Computed values

* elementary step CH3CH* + O* → CH2CH* + OH* on Mo(111): harmonic transition-state theory on optB88-vdW//rev-vdW-DF2 (remark: the same calculation in rev-vdW-DF2 missed its lab check on barriers) log₁₀(k1/s⁻¹), forward step, per site with θ = 1 for each adsorbed reactant, T = 200 °C 2.4, log₁₀(k1/s⁻¹), forward step, per site with θ = 1 for each adsorbed reactant, T = 300 °C 4.1, log₁₀(k1/s⁻¹), forward step, per site with θ = 1 for each adsorbed reactant, T = 400 °C 5.3, log10 of the reverse rate constant in s⁻¹ at 300 °C, per site at unit coverages 6.6